Computed values

The etch step (*Si)2(*SiF)Si• + CH3F(g) → (*Si)2(*SiF)SiF + CH3(g) (the dangling bond taking F from CH3F) on dimer-reconstructed Si(100)-(2×1) surface with each dimer atom capped by one F (surface unit cell of 1.18 nm²) was studied in HSE06-D3(BJ)//r²SCAN+rVV10 with a ωB97M-V cluster correction (remark: not checked against measurements), where its binding energy of the reactant on the surface before reaction (negative if bound) equals -0.39 eV, its reaction energy from the separated reactants to the separated products equals -0.85 eV, its reaction energy before product desorption, relative to the separated reactants equals -1.00 eV and its energy of the desorbed gaseous product relative to its adsorbed state equals 0.15 eV.
Within r²SCAN+rVV10, the reaction O-AlEt2* + NH2 → O-AlEt(CH2CH2)* + NH3 (hydrogen abstraction by a radical; following O-H* + AlEt3 → O-AlEt2* + C2H6; the grafted Al is bonded to one O and one OH of the surface) on α-cristobalite SiO2(101) at a hydroxyl coverage of 4.9 nm⁻² (one OH per silanol Si) (1.63 nm² surface cell) (remark: not checked against measurements; no other adsorption site was searched) is found to have a reactant Ead (negative for exothermic adsorption) of -0.59 eV.